First-principles data

the aqueous reaction Si(OH)2(CH3)(OSiH3) + H2SO4 → Si(OH)2(CH3)(OS(O)2(OH)) + SiH3(OH), undissociated molecules at 1 mol/L in pure water, no explicit solvent by DLPNO-CCSD(T)/CBS//B3LYP-D4 plus ωB97M-V/SMD solvation (remark: checked against only a few measurements) -> Gibbs free energy of reaction at 25 °C 10.5 kJ mol⁻¹
process Cl$_{2}$ + SiH$_{2}$(SiH$_{3}$)$_{2}$ → HCl + SiHCl(SiH$_{3}$)$_{2}$ in the aqueous phase, solutes in molecular (undissociated) form, 1 M in pure water, implicit solvation only by DLPNO-CCSD(T)/CBS//B3LYP-D4 plus ωB97M-V/SMD solvation (remark: checked against only a few measurements) -> Gibbs free energy of reaction at 25 °C -270.3 kJ mol⁻¹
the aqueous reaction HCl + InCl2(SbH2)(H2O) → InCl3(H2O) + SbH3, undissociated molecules at 1 mol/L in pure water, no explicit solvent by ωB97M-V/C-PCM//B3LYP-D4 (remark: checked against only a few measurements) -> Gibbs free energy of reaction at 25 °C -14.1 kJ mol⁻¹
transformation of SiF(NH$_{2}$)$_{2}$(NHSiH$_{3}$) plus H$_{2}$SO$_{4}$ into SiH$_{3}$(NH$_{2}$) plus SiF(NH$_{2}$)$_{2}$(OS(O)$_{2}$(OH)) under aqueous conditions, solutes in molecular (undissociated) form, 1 M in pure water, implicit solvation only by PBE0-D3(BJ)/SMD//B3LYP-D4 (remark: checked against only a few measurements) -> Gibbs free energy of reaction at 25 °C -80.2 kJ mol⁻¹
process Si(OH)$_{3}$(CH$_{3}$) + NH$_{2}$OH → CH$_{4}$ + Si(OH)$_{3}$(ONH$_{2}$) in the aqueous phase, solutes in molecular (undissociated) form, 1 M in pure water, implicit solvation only by DLPNO-CCSD(T)/CBS//B3LYP-D4 plus ωB97M-V/SMD solvation (remark: checked against only a few measurements) -> Gibbs free energy of reaction at 25 °C -87.3 kJ mol⁻¹
aqueous reaction H2O + [BF2(OH)(OSiH3)]⁻ → [BF2(OH)2]⁻ + SiH3(OH), solutes in molecular (undissociated) form, 1 M in pure water, implicit solvation only by PBE0-D3(BJ)/SMD//B3LYP-D4 (remark: checked against only a few measurements) -> Gibbs free energy of reaction at 25 °C 4.5 kJ mol⁻¹
process H$_{2}$O + GeH$_{3}$(GeH$_{3}$) → H$_{2}$ + GeH$_{2}$(OH)(GeH$_{3}$) in the aqueous phase, solutes in molecular (undissociated) form, 1 M in pure water, implicit solvation only by DLPNO-CCSD(T)/CBS//B3LYP-D4 plus ωB97M-V/SMD solvation (remark: checked against only a few measurements) -> Gibbs free energy of reaction at 25 °C 7.4 kJ mol⁻¹
process HF + SiH(SiH$_{3}$)(OSiH$_{3}$)$_{2}$ → SiF(SiH$_{3}$)(OSiH$_{3}$)$_{2}$ + H$_{2}$ in the aqueous phase, solutes in molecular (undissociated) form, 1 M in pure water, implicit solvation only by ωB97M-V/C-PCM//B3LYP-D4 (remark: checked against only a few measurements) -> Gibbs free energy of reaction at 25 °C -131.8 kJ mol⁻¹
transformation of SiF(NHSiH$_{3}$)$_{3}$ plus H$_{3}$PO$_{4}$ into SiH$_{3}$(NH$_{2}$) plus SiF(NHSiH$_{3}$)$_{2}$(OP(O)(OH)$_{2}$) under aqueous conditions, solutes in molecular (undissociated) form, 1 M in pure water, implicit solvation only by LC-ωPBE-D3(BJ)/SMD//B3LYP-D4 (remark: checked against only a few measurements) -> Gibbs free energy of reaction at 25 °C -26.6 kJ mol⁻¹
process H$_{3}$PO$_{4}$ + Si$_{2}$H$_{6}$ → P(O)(OH)$_{2}$(OSiH$_{3}$) + SiH$_{4}$ in the aqueous phase, solutes in molecular (undissociated) form, 1 M in pure water, implicit solvation only by ωB97M-V/SMD//B3LYP-D4 (remark: checked against only a few measurements) -> Gibbs free energy of reaction at 25 °C -81.4 kJ mol⁻¹, reaction energy (electronic, no ZPE or thermal corrections) -80.9 kJ mol⁻¹
aqueous reaction H3PO4 + In(OH)2(OIn(OH)2(H2O))(H2O) → P(O)(OH)2(OIn(OH)2(H2O)) + In(OH)3(H2O), solutes in molecular (undissociated) form, 1 M in pure water, implicit solvation only by r2SCAN-D4/SMD//B3LYP-D4 (remark: checked against only a few measurements) -> Gibbs free energy of reaction at 25 °C -7.9 kJ mol⁻¹
process NH$_{3}$ + SiH(SiH$_{3}$)$_{3}$ → Si(NH$_{2}$)(SiH$_{3}$)$_{3}$ + H$_{2}$ in the aqueous phase, solutes in molecular (undissociated) form, 1 M in pure water, implicit solvation only by ωB97M-V/C-PCM//B3LYP-D4 (remark: checked against only a few measurements) -> Gibbs free energy of reaction at 25 °C -1.6 kJ mol⁻¹
process H$_{2}$O + Si(OH)(OSiH$_{3}$)$_{3}$ → SiH$_{3}$(OH) + Si(OH)$_{2}$(OSiH$_{3}$)$_{2}$ in the aqueous phase, solutes in molecular (undissociated) form, 1 M in pure water, implicit solvation only by ωB97M-V/SMD//B3LYP-D4 (remark: checked against only a few measurements) -> Gibbs free energy of reaction at 25 °C 3.9 kJ mol⁻¹, reaction energy (electronic, no ZPE or thermal corrections) 19.4 kJ mol⁻¹
aqueous-phase reaction between HF and Si(OH)₃(NHSi(OH)₃) producing Si(OH)₃(NH₂) and SiF(OH)₃, in pure water, 1 M undissociated molecules, continuum solvation only by PBE0-D3(BJ)/SMD//B3LYP-D4 (remark: checked against only a few measurements; the continuum hydrates HF too weakly) -> Gibbs free energy of reaction at 25 °C -70.1 kJ mol⁻¹
the aqueous reaction B(OH)2(NHBH2) + H3PO4 → BH2(NH2) + P(O)(OH)2(OB(OH)2), undissociated molecules at 1 mol/L in pure water, no explicit solvent by ωB97M-V/C-PCM//B3LYP-D4 (remark: checked against only a few measurements) -> Gibbs free energy of reaction at 25 °C -32.9 kJ mol⁻¹
the aqueous reaction H2O + SiF(OH)2(NHSiH3) → SiH3(NH2) + SiF(OH)3, undissociated molecules at 1 mol/L in pure water, no explicit solvent by ωB97M-V/C-PCM//B3LYP-D4 (remark: checked against only a few measurements) -> Gibbs free energy of reaction at 25 °C -40.0 kJ mol⁻¹